When the Sc-vacancy pair (Sc_Hf–V_O) in monoclinic HfO2 in P21/c, No. 14 (in its lowest form at each charge) is calculated with r²SCAN (remark: not checked against measurements), the minimum principal component of the elastic dipole tensor, charge state -1, Fermi level at the valence band maximum (positive for expansion) is -3.5 eV, the second-largest principal value of the elastic dipole tensor P_ij at q = -1 with the Fermi level at the valence band edge (positive sign for expansion) is -2.2 eV and the maximum eigenvalue of the elastic dipole tensor P_ij for q = -1 and E_F = E_VBM (positive = expansive) is 2.9 eV.

We ran r²SCAN+rVV10 with HSE06 band edges + a hydrogenic model with r²SCAN's band mass on S-site F in rock-salt PbS (remark: spin-orbit coupling matters here, and is left out; this method missed its lab check) and found that its E(+/0) - E_VBM is 0.80 eV and its E_CBM - E(+/0) is 0.00 eV.